DFT (r2SCAN) run on tetragonal La₂Cu₄GaSi₃ in P-4m2, no. 115 finished: plasma frequency = 4.78 eV, root mean square (RMS) electron velocity on the Fermi surface = 6.68 ×10⁵ m/s, λ × ρ0 = 14.8 ×10⁻¹⁶ Ω m², min. plasma freq. = 3.68 eV, plasma frequency along the direction where it is highest = 5.24 eV, electrical resistivity times electron mean free path (ρ·λ) for transport along the best axis = 12.4 ×10⁻¹⁶ Ω m²
r²SCAN+rVV10 run on orthorhombic Y₅Ga₂Bi₂ in Cmce, no. 64 finished: plasma frequency = 1.06 eV, root mean square (RMS) electron velocity on the Fermi surface = 2.07 ×10⁵ m/s, λ × ρ0 = 99.9 ×10⁻¹⁶ Ω m², min. plasma freq. = 0.63 eV, plasma frequency along the direction where it is highest = 1.27 eV, electrical resistivity times electron mean free path (ρ·λ) for transport along the best axis = 70.8 ×10⁻¹⁶ Ω m²
DFT (r2SCAN) run on monoclinic MgZn₁₁Al in C2/m, no. 12 finished: plasma frequency = 6.41 eV, root mean square (RMS) electron velocity on the Fermi surface = 9.71 ×10⁵ m/s, λ × ρ0 = 12.3 ×10⁻¹⁶ Ω m², min. plasma freq. = 6.02 eV, plasma frequency along the direction where it is highest = 7.12 eV, electrical resistivity times electron mean free path (ρ·λ) for transport along the best axis = 10.9 ×10⁻¹⁶ Ω m²
r²SCAN+rVV10 run on orthorhombic La₂AgSe in Cmcm, no. 63 finished: plasma frequency = 2.86 eV, root mean square (RMS) electron velocity on the Fermi surface = 3.80 ×10⁵ m/s, λ × ρ0 = 24.0 ×10⁻¹⁶ Ω m², min. plasma freq. = 1.53 eV, plasma frequency along the direction where it is highest = 3.52 eV, electrical resistivity times electron mean free path (ρ·λ) for transport along the best axis = 16.8 ×10⁻¹⁶ Ω m²